## monoclinic LiLaC₂O₆ in C2/c, no. 15
r2SCAN + SOC results
r²SCAN bandgap including SOC: 5.02 eV